Simulation summary

With PBEsol+DMFT, we obtain for a neutral phosphorus-site vacancy (9-fold site) in trigonal MnPdP [P31m, No. 157] (27-atom supercell) a largest long-lived d-shell local moment in the paramagnetic state of 3.149 μ_B and a largest instantaneous d-electron local moment of 3.380 μ_B. With PBEsol+DMFT, we obtain for the (010) surface of Nb5Mo [Cmmm] (20.5 Å film) a largest long-lived d-shell local moment in the paramagnetic state of 0.146 μ_B, a largest instantaneous d-electron local moment of 1.775 μ_B and a QP mass enhancement of 1.111. Calculations on a 2D slab of monoclinic PtNb2S4Se2 [C2/m, No. 12] (number of layers: 1) with PBEsol+DMFT yield a largest long-lived d-shell local moment in the paramagnetic state of 0.032 μ_B, a largest instantaneous d-electron local moment of 1.654 μ_B and a QP mass enhancement of 1.038. With PBEsol+DMFT, we obtain for vanadium on the cadmium site in cadmoselite (cadmium selenide) (1 out of 18) a largest long-lived d-shell local moment in the paramagnetic state of 2.897 μ_B and a largest instantaneous d-electron local moment of 3.014 μ_B. Calculations on monoclinic Cu4CoSn2S7 [C2, No. 5] with PBEsol+DMFT (remark: not the ground state) yield a largest long-lived d-shell local moment in the paramagnetic state of 2.777 μ_B and a largest instantaneous d-electron local moment of 2.836 μ_B. With PBEsol+DMFT, we obtain for a neutral O vacancy (next to 2 Ga and 1 W) in Ga2MnWO8 [Cmmm] (24-atom cell) a largest long-lived d-shell local moment in the paramagnetic state of 3.865 μ_B and a largest instantaneous d-electron local moment of 3.951 μ_B. With PBEsol+DMFT, we obtain for niobium on the lanthanum site in tetragonal La2BiO2 [I4/mmm, No. 139] (with 10% niobium) a largest long-lived d-shell local moment in the paramagnetic state of 0.303 μ_B and a largest instantaneous d-electron local moment of 1.494 μ_B. With PBEsol+DMFT, we obtain for phosphorus on the oxygen site (next to 2 Ni) in orthorhombic La2NiO4 [Cmce, No. 64] (with 12.5% phosphorus) a largest long-lived d-shell local moment in the paramagnetic state of 1.682 μ_B and a largest instantaneous d-electron local moment of 1.806 μ_B. Calculations on a (110) film of Ti2WRh (about 9 Å thick) with PBEsol+DMFT yield a largest long-lived d-shell local moment in the paramagnetic state of 0.155 μ_B, a largest instantaneous d-electron local moment of 1.605 μ_B and a QP mass enhancement of 1.102. With PBEsol+DMFT, we obtain for a monoclinic Ru2Ir3Co2(001) slab [C2/m, No. 12] (15.6-Å-thick slab) a largest long-lived d-shell local moment in the paramagnetic state of 0.740 μ_B, a largest instantaneous d-electron local moment of 1.629 μ_B and a QP mass enhancement of 1.524. Calculations on a tetragonal VWFe2(110) slab [P4/mmm, No. 123] (3.9-Å-thick slab) with PBEsol+DMFT yield a largest long-lived d-shell local moment in the paramagnetic state of 0.463 μ_B, a largest instantaneous d-electron local moment of 1.891 μ_B and a QP mass enhancement of 1.515. With PBEsol+DMFT, we obtain for the (001) surface of Rh2Ni [Pmmn] (15.5 Å film) a largest long-lived d-shell local moment in the paramagnetic state of 0.302 μ_B, a largest instantaneous d-electron local moment of 1.351 μ_B and a QP mass enhancement of 1.557. Calculations on cobalt on the aluminum site (site 1 of 2) in trigonal Sc9Al3O2 [P-3m1, No. 164] (with 11.1% cobalt) with PBEsol+DMFT yield a largest long-lived d-shell local moment in the paramagnetic state of 0.408 μ_B and a largest instantaneous d-electron local moment of 1.588 μ_B. Calculations on monoclinic TiSi3C4 [Cm, No. 8] with PBEsol+DMFT yield a largest long-lived d-shell local moment in the paramagnetic state of 0.019 μ_B and a largest instantaneous d-electron local moment of 1.441 μ_B. With PBEsol+DMFT, we obtain for a 2D slab of Sn2NiF6 a largest long-lived d-shell local moment in the paramagnetic state of 1.933 μ_B and a largest instantaneous d-electron local moment of 1.950 μ_B. Calculations on A15 V3Pd with PBEsol+DMFT yield a largest long-lived d-shell local moment in the paramagnetic state of 0.388 μ_B, a largest instantaneous d-electron local moment of 1.950 μ_B and a QP mass enhancement of 1.406. With PBEsol+DMFT, we obtain for a trigonal TiVN(11-20) slab [P3m1, No. 156] (4.3-Å-thick slab) a largest long-lived d-shell local moment in the paramagnetic state of 0.327 μ_B, a largest instantaneous d-electron local moment of 1.888 μ_B and a QP mass enhancement of 1.279. With PBEsol+DMFT, we obtain for a tetragonal MgNiSi(100) slab [P4/nmm, No. 129] (3.8-Å-thick slab) a largest long-lived d-shell local moment in the paramagnetic state of 0.040 μ_B, a largest instantaneous d-electron local moment of 0.935 μ_B and a QP mass enhancement of 1.089. Calculations on an orthorhombic RuCrP2(010) slab [Pmc2_1, No. 26] (12.2-Å-thick slab) with PBEsol+DMFT yield a largest long-lived d-shell local moment in the paramagnetic state of 0.984 μ_B, a largest instantaneous d-electron local moment of 2.124 μ_B and a QP mass enhancement of 1.669. Calculations on tetragonal V2MoFe [P4/mmm, No. 123] with PBEsol+DMFT yield a largest long-lived d-shell local moment in the paramagnetic state of 0.403 μ_B and a largest instantaneous d-electron local moment of 1.839 μ_B. Calculations on a neutral iron-site vacancy in tetragonal Y3Fe2B2N3 [I4/mmm, No. 139] (50-atom supercell) with PBEsol+DMFT yield a largest long-lived d-shell local moment in the paramagnetic state of 1.414 μ_B and a largest instantaneous d-electron local moment of 2.201 μ_B. Calculations on a neutral oxygen-site vacancy (site 1 of 2) in rhombohedral ZnCr2SnO6 [R3, No. 146] (40-atom supercell) with PBEsol+DMFT yield a largest long-lived d-shell local moment in the paramagnetic state of 2.988 μ_B and a largest instantaneous d-electron local moment of 3.138 μ_B. With PBEsol+DMFT, we obtain for a hexagonal LaRu(11-20) slab [P6_3/mmc, No. 194] (4.9-Å-thick slab) a largest long-lived d-shell local moment in the paramagnetic state of 0.084 μ_B, a largest instantaneous d-electron local moment of 1.516 μ_B and a QP mass enhancement of 1.098. With PBEsol+DMFT, we obtain for an orthorhombic ordered TiTa0.5Nb0.5O4(010) slab [Immm, No. 71] (9.9-Å-thick slab) a largest long-lived d-shell local moment in the paramagnetic state of 1.167 μ_B and a largest instantaneous d-electron local moment of 1.752 μ_B. With PBEsol+DMFT, we obtain for ruthenium on the molybdenum site in beta-molybdenum diboride (1 out of 8) a largest long-lived d-shell local moment in the paramagnetic state of 0.078 μ_B and a largest instantaneous d-electron local moment of 1.719 μ_B. With PBEsol+DMFT, we obtain for TaNbW6 [Pmmm] a largest long-lived d-shell local moment in the paramagnetic state of 0.000 μ_B, a largest instantaneous d-electron local moment of 1.699 μ_B and a QP mass enhancement of 1.010. Calculations on a slab model of the (100) surface of LaVO3 (lanthanum vanadite) (~8 Å thick, outermost O replaced by S) with PBEsol+DMFT yield a largest long-lived d-shell local moment in the paramagnetic state of 1.870 μ_B and a largest instantaneous d-electron local moment of 2.167 μ_B. With PBEsol+DMFT, we obtain for monoclinic MoV3Se8 [Pm, No. 6] a largest long-lived d-shell local moment in the paramagnetic state of 0.596 μ_B and a largest instantaneous d-electron local moment of 1.882 μ_B. Calculations on tetragonal Fe3Al5 [P4/mmm, No. 123] with PBEsol+DMFT yield a largest long-lived d-shell local moment in the paramagnetic state of 0.274 μ_B, a largest instantaneous d-electron local moment of 1.626 μ_B and a QP mass enhancement of 1.392. With PBEsol+DMFT, we obtain for a neutral S-on-Ni antisite in NiAsS [P213] (24-atom cell) a largest long-lived d-shell local moment in the paramagnetic state of 0.131 μ_B and a largest instantaneous d-electron local moment of 1.052 μ_B. Calculations on rhombohedral CoPt [R3m, No. 160] with PBEsol+DMFT yield a largest long-lived d-shell local moment in the paramagnetic state of 1.335 μ_B and a largest instantaneous d-electron local moment of 1.792 μ_B. With PBEsol+DMFT, we obtain for hexagonal La6RuNi4Al3Sn [P-6m2, No. 187] a largest long-lived d-shell local moment in the paramagnetic state of 0.077 μ_B and a largest instantaneous d-electron local moment of 1.508 μ_B.